First-principles data

crystal & case & method & remark & result \\
\hline
a-In-Zn-O (cation ratio In:Zn = 1:2) & Zn atom (bonded to 3 O; to 4 O without the defect; 1.63 Å from the defect) at an O vacancy (charge 0; the missing O was bonded to 4 Zn; nearest metals Zn at 1.4 Å, Zn at 1.6 Å, Zn at 1.7 Å, Zn at 2.3 Å and Zn at 3.1 Å) & r2SCAN & such values missed their lab check; a learned potential made the glass & C_Q (e²qQ/h) of ⁶⁷Zn -14.2 MHz; asymmetry ηQ of the quadrupole coupling tensor 0.56 \\
a-Ga-Zn-O (cation ratio Ga:Zn = 1:2) & Zn atom (bonded to 4 O; 3.72 Å from the defect) (the lower in coupling of 2 such) at interstitial H (charge -1; as a hydroxyl; nearest metals Ga at 2.3 Å, Ga at 2.5 Å, Ga at 2.5 Å, Zn at 3.0 Å and Zn at 3.5 Å) & r2SCAN & such values missed their lab check; a learned potential made the glass; metals trap two of the electrons, and in HSE06 such forms are almost never as stable as charge +1 & C_Q (e²qQ/h) of ⁶⁷Zn -10.6 MHz; asymmetry ηQ of the quadrupole coupling tensor 0.63 \\
amorphous In-Zn oxide (In:Zn = 2:1) & Zn atom (bonded to 4 O at 1.89 to 2.47 Å), defect-free, quenched sample 3 & HSE06 on r²SCAN geometries & such values missed their lab check; a learned potential made the glass & C_Q (e²qQ/h) of ⁶⁷Zn 48.3 MHz \\